DFT results

compound; space group; system; method; result
intermetallic V12MnAl3; Pmmm; Vac_V^{0} (site 1 of 5), supercell size: 32 atoms; SG4; density of states within about 0.4 eV of the Fermi level 1.231 states/eV per atom
tungsten molybdenum vanadium telluride WMo2VTe8; Pmm2; -; vdW-DF-cx; "density of states within about 0.4 eV of the Fermi level 0.391 states/eV per atom; spin polarisation near the Fermi level -10.76 %; largest spin moment on one atom 0.690 μB"
D019 TiAl3; -; Al_Ti^{0}, supercell size: 48 atoms; HSE06; density of states within about 0.4 eV of the Fermi level 0.359 states/eV per atom
PtNiSi2; P21/m; -; LDA; density of states within about 0.4 eV of the Fermi level 0.301 states/eV per atom
Ag9Ge2O8I; C2/m; -; HSE06; density of states within about 0.4 eV of the Fermi level 0.033 states/eV per atom
intermetallic Mg6Sn5Bi; C2/m; Ge_Sn (site 3 of 3), 1 out of 10; BEEF-vdW; density of states within about 0.4 eV of the Fermi level 0.418 states/eV per atom
intermetallic YGaAl2; P4/mmm; V_Al^{0}, supercell size: 32 atoms; r2SCAN+SOC; density of states within about 0.4 eV of the Fermi level 0.312 states/eV per atom
Sc6P2As3Sb; C2/m; -; HSE06; density of states within about 0.4 eV of the Fermi level 0.094 states/eV per atom
infinite-layer SrCuO2; P4/mmm; Ge_Cu, 1 out of 8; HSE06; density of states within about 0.4 eV of the Fermi level 0.103 states/eV per atom
intermetallic Ca2Ag5Zn5; Pmmm; Y_Ca (next to 10 Ag and 8 Zn), 1 out of 4; vdW-DF2; density of states within about 0.4 eV of the Fermi level 0.463 states/eV per atom
intermetallic SrMgIn2Al; I-4m2; Cd_Mg, 1 out of 5; TM; density of states within about 0.4 eV of the Fermi level 0.281 states/eV per atom
niobium platinum boride Nb6PtB7; C2/c; distant dopant pair; r2SCAN+SOC; density of states within about 0.4 eV of the Fermi level 0.331 states/eV per atom